* monolayer zirconium nitride chloride supported on titanium(0001): r2SCAN+rVV10 with HSE06 band edges (remark: the sheet didn't stay whole; this method failed a lab check: a barrier's change between two contacts, against spectra) barrier height ΦBn -0.327 eV, barrier height ΦBp 3.21 eV
* P63/mmc Tc(10-10) on P63mc BeO(10-10): r2SCAN+rVV10 with HSE06 band edges (remark: this method failed a lab check: a barrier's change between two metals on one substrate) barrier height ΦBn 4.90 eV, barrier height ΦBp 4.69 eV
* gallium arsenide (110) contacted by copper: r2SCAN with HSE06 band edges (remark: this method failed a lab check: a barrier's change between two contacts on one III–V crystal; this method failed a lab check: a barrier's change between two nitrides or other such compounds on Si or Ge) barrier height ΦBn 0.592 eV, barrier height ΦBp 0.634 eV; vs lab value: Cu on GaAs: Schottky barrier for electrons 0.82 eV (300 K, n-type), Schottky barrier for holes 0.45 eV (single crystal, (100) face, p-type, I-V)
* iron(110) on top of zinc oxide (10−10): r2SCAN+rVV10 with HSE06 band edges barrier height ΦBn -0.0826 eV
* silicon(111) contacted by hafnium nitride: r2SCAN with HSE06 band edges (remark: this method failed a lab check: a barrier's change between two nitrides or other such compounds on Si or Ge) barrier height ΦBn 0.862 eV, barrier height ΦBp 0.257 eV
* P-62m TaN(11-20) on Fm-3m CaTe(100): r2SCAN+rVV10 with HSE06 band edges (remark: this method failed a lab check: a barrier's change between two metals on one substrate) barrier height ΦBn 1.87 eV, barrier height ΦBp 0.157 eV
* Cd2SeTe(110) contacted by titanium nitride: r2SCAN with HSE06 band edges (remark: this method failed a lab check: a barrier's change between two contacts on one III–V crystal; this method failed a lab check: a barrier's change between two nitrides or other such compounds on Si or Ge) barrier height ΦBn -0.0927 eV, barrier height ΦBp 1.19 eV
* film of 1T'-MoTe2(001) on HgCdO2(100): r2SCAN+rVV10 with HSE06 band edges (remark: this method failed a lab check: a barrier's change between two metals on one substrate) barrier height ΦBn 0.275 eV, barrier height ΦBp 1.58 eV
* monolayer germanium selenide supported on niobium disulfide: r2SCAN+rVV10 with HSE06 band edges (remark: this method failed a lab check: a barrier's change between two contacts, against spectra) barrier height ΦBn 1.86 eV, barrier height ΦBp 0.0115 eV
* film of Gd2BiO2(001) on rubidium fluoride (100): r2SCAN+rVV10 with HSE06 band edges (remark: this method failed a lab check: a barrier's change between two metals on one substrate; 4f levels left out) barrier height ΦBn 0.208 eV, barrier height ΦBp 7.53 eV
* film of V3Sn(100) on Zn3Mo2O9(10-2): r2SCAN+rVV10 with HSE06 band edges (remark: this method failed a lab check: a barrier's change between two metals on one substrate) barrier height ΦBn 1.11 eV, barrier height ΦBp 3.29 eV
* Fm-3m Ag(111) on P42/mnm SnO2(101), fit 3: r2SCAN+rVV10 with HSE06 band edges (remark: this method failed a lab check: a barrier's change between two metals on one substrate) barrier height ΦBn -0.0149 eV, barrier height ΦBp 2.87 eV; vs lab value: Ag on SnO2: Schottky barrier for electrons 0.65 eV (298 K, photoresponse)